{"formula": "MgScZrIr", "sg": "F-43m", "xc": "SevenNet-l3i5+D3(BJ) (machine-learned potential)", "polycrystalline longitudinal sound velocity [km s⁻¹]": 4.186, "polycrystalline transverse sound velocity [km s⁻¹]": 1.472, "Debye temperature from elastic constants [K]": 189.0}
{"formula": "LaRu2Si2N", "sg": "I4/mmm", "xc": "DFT (r2SCAN)", "electronic density of states near the Fermi level (within about 0.2 eV) [states/eV per atom]": 0.236}
{"formula": "CeH2P2O6", "sg": "P-3m1", "case": "two-dimensional crystal, 1 layer thick", "xc": "rVV10", "EA [eV]": 5.40}
{"formula": "Hf3Zr3CoAl2", "sg": "P-62m", "xc": "DFT (r2SCAN)", "electronic density of states near the Fermi level (within about 0.4 eV) [states/eV per atom]": 0.911}
{"formula": "Ti3Fe", "sg": "C2/m", "xc": "optPBE-vdW", "electronic density of states near the Fermi level (within about 0.4 eV) [states/eV per atom]": 1.060}
{"formula": "Zr2Ag", "sg": "I4/mmm", "case": "In_{Ag}, 20% In doping", "xc": "DFT (PBEsol)", "electronic density of states near the Fermi level (within about 0.4 eV) [states/eV per atom]": 0.888}
{"formula": "hcp nickel(11-20) surface", "case": "film 3.7 angstroms in thickness", "xc": "EAM (force field)", "surface energy γ [J/m²]": 2.11, "experiment": "Ni (Fm-3m): mean surface energy 2.28 J/m²"}
{"formula": "CrPt2Pd", "sg": "P4/mmm", "case": "Ni substituting for Cr, 1 in 8", "xc": "PBEsol+DMFT", "maximum long-time d-shell magnetic moment in the paramagnetic phase [μ_B]": 3.744, "largest instantaneous d-shell moment m_inst [μ_B]": 3.939}
{"formula": "Ca2Pd4InSb3", "sg": "P-4m2", "case": "In_{Sb}^0 (4-fold site), supercell size: 30 atoms", "xc": "DFT (r2SCAN)", "electronic density of states near the Fermi level (within about 0.4 eV) [states/eV per atom]": 0.460}
{"formula": "Ga8P3As5", "sg": "P2", "case": "neutral As interstitial, 32-atom cell", "xc": "HISS", "calculated energy gap between occupied and unoccupied states [eV]": 0.713, "cell spin magnetic moment [μ_B]": 1, "largest local spin magnetic moment μ_spin [μ_B]": 0.180}
{"formula": "CoNi5(11-20) surface", "sg": "P-6m2", "case": "film 7.3 angstroms in thickness", "xc": "DFT (r2SCAN)", "surface energy γ [J/m²]": 2.47}
{"formula": "Ta4W3Mo4", "sg": "C2/m", "case": "V_{W}^0 (next to 4 Mo, 2 Ta and 2 W), supercell size: 44 atoms", "xc": "DFT (r2SCAN)", "electronic density of states near the Fermi level (within about 0.4 eV) [states/eV per atom]": 0.611}
{"formula": "Hf4SnS7Se3", "sg": "P3m1", "case": "Bi_{Hf} (site 3 of 4), site fraction 1/12", "xc": "r²SCAN+D3(BJ)", "a [Å]": 3.694, "c-axis lattice parameter [Å]": 29.99, "average distance from the dopant site to its 6 nearest neighbors [Å]": 2.717, "relative change in volume per atom [%]": 1.031}
{"formula": "Ga2S2Te", "sg": "I41md", "case": "Pd_{Ga}, site fraction 1/12", "xc": "PET-OMat-S (machine-learned potential)", "energy of substitution [eV]": 2.36}
{"formula": "Cs2IrCl4Br2(100) surface", "sg": "I4/mmm", "case": "film 14.8 angstroms in thickness", "xc": "DFT (r2SCAN)", "EA [eV]": 6.19}
{"formula": "Ni2P2O7", "sg": "C2/m", "case": "(110) surface, 9.9 Å film", "xc": "hybrid DFT (HSE06)", "remark": "not the ground state", "largest local spin magnetic moment μ_spin [μ_B]": 1.786}
{"formula": "ZrSHBr", "sg": "R3m", "case": "two-dimensional crystal, 2 monolayers", "xc": "HSEsol", "calculated electronic band gap [eV]": 1.36}
{"formula": "RbICl", "sg": "Cmcm", "xc": "hybrid DFT (HSE06)", "remark": "doubtful: the cell and its end members may not have kept one structure", "E_mix (ref. RbCl2 and RbI2, both I4/mmm) [meV/atom]": -24.86}
{"formula": "Cu3AsSe4", "sg": "P-43m", "case": "P_{Se}, 25% P doping", "xc": "DFT-LDA", "electronic density of states near the Fermi level (within about 0.4 eV) [states/eV per atom]": 0.455}
{"formula": "Sn3Te(110) surface", "sg": "P4/mmm", "case": "film 9.2 angstroms in thickness", "xc": "PET-OMat-S (machine-learned potential)", "surface energy γ [J/m²]": 0.19}
{"formula": "InAl5Sb6", "sg": "Pm", "xc": "N12-SX", "calculated maximum gap around the Fermi energy [eV]": 1.684, "calculated energy gap between occupied and unoccupied states [eV]": 1.684}
{"formula": "HfTiSe4", "sg": "Imma", "xc": "HISS", "calculated minimum direct energy gap [eV]": 0.487}
{"formula": "TiV2", "sg": "Fd-3m", "case": "v_{V}^0, Ti-rich case, periodic cell with 24 atoms", "xc": "r²SCAN+rVV10", "remark": "doubtful: it includes the strain energy of another functional's geometry", "formation enthalpy [eV]": 0.97}
{"formula": "Hf6ZrNbN8", "sg": "Cm", "case": "Zr_{Hf}^0 (site 2 of 6), 48-atom simulation cell, with respect to the elemental phases", "xc": "DFT (PBEsol)", "formation enthalpy [eV]": -0.16}